KCaVO₄ [Cmcm, #63] by r²SCAN -> rms displacement along one axis at 0 K (K) 0.058 Å, rms displacement along one axis at 0 K (Ca) 0.050 Å, rms displacement along one axis at 0 K (V) 0.039 Å, rms displacement along one axis at 0 K (O) 0.065 Å
Ba3Mg2Cu2Sb4 [P-3m1] by r²SCAN+rVV10 -> rms displacement along one axis at 0 K (Ba) 0.040 Å, rms displacement along one axis at 0 K (Mg) 0.060 Å, rms displacement along one axis at 0 K (Cu) 0.051 Å, rms displacement along one axis at 0 K (Sb) 0.039 Å
LaVGe3 [P63/mmc] by r²SCAN -> rms displacement along one axis at 0 K (La) 0.035 Å, rms displacement along one axis at 0 K (V) 0.041 Å, rms displacement along one axis at 0 K (Ge) 0.040 Å
Ag2CdGeTe4 [I-4] by r²SCAN+rVV10 -> rms displacement along one axis at 0 K (Ag) 0.055 Å, rms displacement along one axis at 0 K (Cd) 0.050 Å, rms displacement along one axis at 0 K (Ge) 0.045 Å, rms displacement along one axis at 0 K (Te) 0.044 Å